clean (0001) surface of ruthenium, RuO4 adsorbed on a full inhibitor layer of ethanethiol (bound by EtSH → C2H5S* + ½ H2; 6.3 per nm²), 1.57 nm² supercell, gas pressure 10 Pa
functional: transition-state theory on r2SCAN+rVV10
remark: not checked against measurements; each molecule is taken to wait as the bound ion; it binds more strongly between the inhibitors; the adsorbed precursor is ionized, so this holds only at about one per cell; with estimated vibrations
lg θeq for molecular adsorption at 250 °C, with no reactions considered: 0.0

α-quartz SiO2(0001) with 9.7 F per nm², etch step (*O)2SiF2 + HF(g) + HF(g) → (*O)SiF3 + *OH + HF(g) (HF breaking the Si-O back bond, with a second HF as the proton's relay), 1.44 nm² cell
functional: HSE06-D3(BJ)//r2SCAN+rVV10 with a ωB97M-V cluster correction
remark: r2SCAN+rVV10 missed its lab check on barriers
intrinsic activation barrier (referenced to the adsorbed reactants): 1.14 eV
transition state energy ETS referenced to the free reactants: 0.62 eV
reverse barrier from the adsorbed products: 0.88 eV